Calculated properties

crystal & system & method & remark & log10 of the equilibrium fractional coverage by the intact molecule, ignoring reactions (250 °C) \\
\hline
a-HfO2 surface covered with fluorine at 6.7 atoms/nm² & MoO2Cl2 adsorbed, surface cell area 1.19 nm², p = 10 Pa & transition-state theory on optB88-vdW//r²SCAN+rVV10 & not checked against measurements; includes a rearrangement of the surface; one patch of a glass that a learned potential made; the slab has a lower form & -2.3 \\